Simulation summary

r2SCAN+D4 gives InGa3Se4 (P3m1, trigonal) an energy of formation of -0.66 eV/atom.
PBE+D3(BJ) predicts that AuSbBiCl (P3m1, trigonal) has a volume of 25.3 Å³/atom.
DFT (PBE) gives B1 ErS (ε_[001] = -1.2%, uniaxial) (remark: not the ground state) a net moment of 1.12 μB/atom.
PET-OMAD-S (machine-learned potential) predicts that RhCuAl2 (P4/mmm, tetragonal) ((001) in-plane biaxial strain of +2%) (remark: without LO-TO splitting) has a top optical phonon of 369 cm-1.
PET-MAD-S 1.6 (machine-learned potential) gives TiWAlC (P-6m2, hexagonal) (P-6m2 site ordering, fraction of unlike pairs = 0%) an energy of formation of -0.41 eV/atom.
MACE-MPA-0 (machine-learned potential) gives NbNO5 (P4/nmm, tetragonal) (remark: without LO-TO splitting) a top optical phonon of 977 cm-1.
HSE06@PBE predicts that a sheet of GaSbBr6 (+3% biaxial strain in its plane) has a calculated band gap of 3.04 eV.
DFT-LDA gives MgBe2N2 (P-3m1, trigonal) a mean electron mass of 0.59 m_e.
PET-OMat-S (machine-learned potential) gives TaVAsP (Imm2, orthorhombic) a bulk modulus of 162 GPa.
SevenNet-0 (machine-learned potential) gives a sheet of PtSe2 (+1% biaxial strain in its plane) an energy relative to the unstrained cell of 0.797 meV/atom and a mean in-plane stress, positive in tension of 0.314 N/m.
rev-vdW-DF2 predicts that GeBi3SbS7 (P3m1) has an energy of formation of -0.42 eV/atom.
SevenNet-l3i5 (machine-learned potential) gives ScInBi2O6 (R3, rhombohedral) (shear strain of +2.25% between the [0001] and [11-20] directions) an energy relative to the unstrained cell of 0.959 meV/atom and a shear stress of 0.946 GPa.
DFT (PBEsol) gives ScTaC2 (R-3m, rhombohedral) ((0001) in-plane biaxial strain of -0.8%) a volume of 11.3 Å³/atom.
DFT (PBE) gives Ir2Pd3 (Immm, orthorhombic) (shear strain of +3.6% between the [001] and [100] directions) a density of states within about 0.2 eV of the Fermi level of 1.337 states/eV per atom.
rev-vdW-DF2 gives PbSnSe2 (P4mm, tetragonal) a volume of 28.0 Å³/atom.
DFT (PBE) gives TaWCo3Cu (R3m, rhombohedral) ((0001) in-plane biaxial strain of +0.5%) a density of states within about 0.2 eV of the Fermi level of 1.284 states/eV per atom, an energy relative to the unstrained cell of 0.916 meV/atom and a mean in-plane stress, positive in tension of 2.318 GPa.